Formula & Space group & Theory & Result \\
\hline
YLa$_4$Sb$_5$ & I4/m & r2SCAN+rVV10 & lanthanum 5d density of states at the Fermi energy per eV per lanthanum atom 0.083; lanthanum 4f density of states at the Fermi energy per eV per lanthanum atom 0.021; yttrium 4d density of states at the Fermi energy per eV per yttrium atom 0.065; antimony 5s density of states at the Fermi energy per eV per antimony atom 0.00; antimony 5p density of states at the Fermi energy per eV per antimony atom 0.070 \\
Zn$_2$Rh$_3$Sc & P$\bar{3}$m1 & r2SCAN & scandium 3d density of states at the Fermi energy per eV per scandium atom 0.20; rhodium 4d density of states at the Fermi energy per eV per rhodium atom 0.58; zinc 3d density of states at the Fermi energy per eV per zinc atom 0.017 \\
Rh$_6$MoMg & P4/mmm & r2SCAN & molybdenum 4d density of states at the Fermi energy per eV per molybdenum atom 0.77; rhodium 4d density of states at the Fermi energy per eV per rhodium atom 0.79 \\
HfZrSnC & P63mc & r2SCAN & hafnium 5d density of states at the Fermi energy per eV per hafnium atom 0.50; zirconium 4d density of states at the Fermi energy per eV per zirconium atom 0.64; tin 5s density of states at the Fermi energy per eV per tin atom 0.023; tin 5p density of states at the Fermi energy per eV per tin atom 0.23; carbon 2p density of states at the Fermi energy per eV per carbon atom 0.064 \\
ordered YSe$_{0.25}$S$_{0.75}$ & Pm$\bar{3}$m & r2SCAN & yttrium 4d density of states at the Fermi energy per eV per yttrium atom 0.75; selenium 4p density of states at the Fermi energy per eV per selenium atom 0.074; sulfur 3p density of states at the Fermi energy per eV per sulfur atom 0.078 \\
SnZnCa$_2$ & P2$_1$/m & r2SCAN & calcium 3d density of states at the Fermi energy per eV per calcium atom 0.050; zinc 3d density of states at the Fermi energy per eV per zinc atom 0.001; tin 5s density of states at the Fermi energy per eV per tin atom 0.001; tin 5p density of states at the Fermi energy per eV per tin atom 0.081 \\
PtYB$_4$ & I4/mmm & r2SCAN & yttrium 4d density of states at the Fermi energy per eV per yttrium atom 0.35; platinum 5d density of states at the Fermi energy per eV per platinum atom 0.23; boron 2p density of states at the Fermi energy per eV per boron atom 0.098 \\
MnNi$_2$Te$_3$ & C2/m & r2SCAN & nickel 3d density of states at the Fermi energy per eV per nickel atom 0.88; manganese 3d density of states at the Fermi energy per eV per manganese atom 0.36; tellurium 5s density of states at the Fermi energy per eV per tellurium atom 0.018; tellurium 5p density of states at the Fermi energy per eV per tellurium atom 0.52 \\
AuPt$_2$Sr$_8$ & C2/m & r2SCAN & strontium 4d density of states at the Fermi energy per eV per strontium atom 0.60; platinum 5d density of states at the Fermi energy per eV per platinum atom 0.074; gold 5d density of states at the Fermi energy per eV per gold atom 0.024 \\
ZnAg$_6$F$_{12}$ & R$\bar{3}$ & r2SCAN & silver 4d density of states at the Fermi energy per eV per silver atom 0.73; zinc 3d density of states at the Fermi energy per eV per zinc atom 0.054; fluorine 2p density of states at the Fermi energy per eV per fluorine atom 0.18 \\
NiIn3Sn & C2/m & r2SCAN & nickel 3d density of states at the Fermi energy per eV per nickel atom 0.33; indium 5s density of states at the Fermi energy per eV per indium atom 0.097; indium 5p density of states at the Fermi energy per eV per indium atom 0.33; tin 5s density of states at the Fermi energy per eV per tin atom 0.074; tin 5p density of states at the Fermi energy per eV per tin atom 0.43 \\
SnSc$_4$GeN & Cmcm & r2SCAN & scandium 3d density of states at the Fermi energy per eV per scandium atom 1.10; tin 5s density of states at the Fermi energy per eV per tin atom 0.008; tin 5p density of states at the Fermi energy per eV per tin atom 0.11; germanium 4s density of states at the Fermi energy per eV per germanium atom 0.008; germanium 4p density of states at the Fermi energy per eV per germanium atom 0.11; nitrogen 2p density of states at the Fermi energy per eV per nitrogen atom 0.046 \\
RhFe$_6$V & P4/mmm & r2SCAN & vanadium 3d density of states at the Fermi energy per eV per vanadium atom 0.51; iron 3d density of states at the Fermi energy per eV per iron atom 0.28; rhodium 4d density of states at the Fermi energy per eV per rhodium atom 0.27 \\
Sn$_6$Rh$_4$Mg & I$\bar{4}$2m & r2SCAN & rhodium 4d density of states at the Fermi energy per eV per rhodium atom 0.29; tin 5s density of states at the Fermi energy per eV per tin atom 0.028; tin 5p density of states at the Fermi energy per eV per tin atom 0.18 \\
InGe2SbTe5 & P3m1 & r2SCAN+rVV10 & indium 5s density of states at the Fermi energy per eV per indium atom 0.47; indium 5p density of states at the Fermi energy per eV per indium atom 0.12; germanium 4s density of states at the Fermi energy per eV per germanium atom 0.085; germanium 4p density of states at the Fermi energy per eV per germanium atom 0.085; antimony 5s density of states at the Fermi energy per eV per antimony atom 0.033; antimony 5p density of states at the Fermi energy per eV per antimony atom 0.33 \\
In$_3$PtPdSc$_3$ & P$\bar{6}$ & r2SCAN & scandium 3d density of states at the Fermi energy per eV per scandium atom 0.76; palladium 4d density of states at the Fermi energy per eV per palladium atom 0.095; platinum 5d density of states at the Fermi energy per eV per platinum atom 0.13; indium 5s density of states at the Fermi energy per eV per indium atom 0.038; indium 5p density of states at the Fermi energy per eV per indium atom 0.40 \\
GaTiNi$_2$ & P6$_3$/mmc & r2SCAN & nickel 3d density of states at the Fermi energy per eV per nickel atom 0.26; titanium 3d density of states at the Fermi energy per eV per titanium atom 0.34; gallium 4s density of states at the Fermi energy per eV per gallium atom 0.008; gallium 4p density of states at the Fermi energy per eV per gallium atom 0.17 \\
Fe2CoRh9 & P4/mmm & r2SCAN & iron 3d density of states at the Fermi energy per eV per iron atom 0.45; cobalt 3d density of states at the Fermi energy per eV per cobalt atom 0.70; rhodium 4d density of states at the Fermi energy per eV per rhodium atom 0.80 \\
RuVNb$_6$ & I4/mmm & r2SCAN & niobium 4d density of states at the Fermi energy per eV per niobium atom 0.63; vanadium 3d density of states at the Fermi energy per eV per vanadium atom 1.04; ruthenium 4d density of states at the Fermi energy per eV per ruthenium atom 0.28 \\
InRh$_2$Y & P4/mmm & r2SCAN & yttrium 4d density of states at the Fermi energy per eV per yttrium atom 0.061; rhodium 4d density of states at the Fermi energy per eV per rhodium atom 0.12; indium 5s density of states at the Fermi energy per eV per indium atom 0.060; indium 5p density of states at the Fermi energy per eV per indium atom 0.18 \\
MnPdPtZn & I-4m2 & r2SCAN & manganese 3d density of states at the Fermi energy per eV per manganese atom 0.10; palladium 4d density of states at the Fermi energy per eV per palladium atom 0.063; platinum 5d density of states at the Fermi energy per eV per platinum atom 0.065; zinc 3d density of states at the Fermi energy per eV per zinc atom 0.004 \\
SrEuCu2Sn4 & Amm2 & r2SCAN & strontium 4d density of states at the Fermi energy per eV per strontium atom 0.28; europium 5d density of states at the Fermi energy per eV per europium atom 0.37; europium 4f density of states at the Fermi energy per eV per europium atom 0.59; copper 3d density of states at the Fermi energy per eV per copper atom 0.095; tin 5s density of states at the Fermi energy per eV per tin atom 0.041; tin 5p density of states at the Fermi energy per eV per tin atom 0.29 \\
Ag$_3$Gd$_3$Ge$_2$Si & P$\bar{6}$2m & r2SCAN & gadolinium 5d density of states at the Fermi energy per eV per gadolinium atom 0.13; gadolinium 4f density of states at the Fermi energy per eV per gadolinium atom 0.007; silver 4d density of states at the Fermi energy per eV per silver atom 0.015; germanium 4s density of states at the Fermi energy per eV per germanium atom 0.001; germanium 4p density of states at the Fermi energy per eV per germanium atom 0.039; silicon 3p density of states at the Fermi energy per eV per silicon atom 0.16 \\
ordered Ba$_{0.75}$Sr$_{0.25}$Pd$_2$ & R3m & r2SCAN & barium 5d density of states at the Fermi energy per eV per barium atom 0.31; strontium 4d density of states at the Fermi energy per eV per strontium atom 0.16; palladium 4d density of states at the Fermi energy per eV per palladium atom 0.11 \\
InBa$_2$Sb$_2$ & Cmc2$_1$ & r2SCAN+rVV10 & barium 5d density of states at the Fermi energy per eV per barium atom 0.23; indium 5s density of states at the Fermi energy per eV per indium atom 0.26; indium 5p density of states at the Fermi energy per eV per indium atom 0.17; antimony 5s density of states at the Fermi energy per eV per antimony atom 0.029; antimony 5p density of states at the Fermi energy per eV per antimony atom 0.26 \\
Ni2Pd4Zn & C2/m & r2SCAN & nickel 3d density of states at the Fermi energy per eV per nickel atom 1.43; palladium 4d density of states at the Fermi energy per eV per palladium atom 0.55; zinc 3d density of states at the Fermi energy per eV per zinc atom 0.010 \\
Bi$_2$Pb$_2$Te$_5$ & P$\bar{3}$m1 & r2SCAN+rVV10 & lead 6s density of states at the Fermi energy per eV per lead atom 0.008; lead 6p density of states at the Fermi energy per eV per lead atom 0.020; bismuth 6s density of states at the Fermi energy per eV per bismuth atom 0.001; bismuth 6p density of states at the Fermi energy per eV per bismuth atom 0.15; tellurium 5s density of states at the Fermi energy per eV per tellurium atom 0.008; tellurium 5p density of states at the Fermi energy per eV per tellurium atom 0.042 \\
Sn$_2$Zn$_2$Ba & I4/mmm & r2SCAN & barium 5d density of states at the Fermi energy per eV per barium atom 0.18; zinc 3d density of states at the Fermi energy per eV per zinc atom 0.007; tin 5s density of states at the Fermi energy per eV per tin atom 0.016; tin 5p density of states at the Fermi energy per eV per tin atom 0.30 \\
NpCeAsO & P2$_1$ & r2SCAN+rVV10 & cerium 5d density of states at the Fermi energy per eV per cerium atom 0.42; cerium 4f density of states at the Fermi energy per eV per cerium atom 1.16; neptunium 6d density of states at the Fermi energy per eV per neptunium atom 0.43; neptunium 5f density of states at the Fermi energy per eV per neptunium atom 0.37; arsenic 4s density of states at the Fermi energy per eV per arsenic atom 0.009; arsenic 4p density of states at the Fermi energy per eV per arsenic atom 0.094 \\
NbCrB3 & Cmcm & r2SCAN & niobium 4d density of states at the Fermi energy per eV per niobium atom 0.47; chromium 3d density of states at the Fermi energy per eV per chromium atom 1.05; boron 2p density of states at the Fermi energy per eV per boron atom 0.075 \\
CoNiPd3 & P21/m & r2SCAN & cobalt 3d density of states at the Fermi energy per eV per cobalt atom 1.27; nickel 3d density of states at the Fermi energy per eV per nickel atom 1.21; palladium 4d density of states at the Fermi energy per eV per palladium atom 0.52 \\
Y4AuAl12 & Im-3m & r2SCAN & yttrium 4d density of states at the Fermi energy per eV per yttrium atom 0.52; gold 5d density of states at the Fermi energy per eV per gold atom 0.080; aluminum 3p density of states at the Fermi energy per eV per aluminum atom 0.18 \\